When trigonal Al1 F6 In1 Mn1 [P312, no. 149] is calculated with HSE, the electronic permittivity is 2.33, the refractive index is 1.53, the birefringence is 0.005, the reflectance below the gap is 0.043 and the electronic polarisability is 10.6 Å³ per formula unit.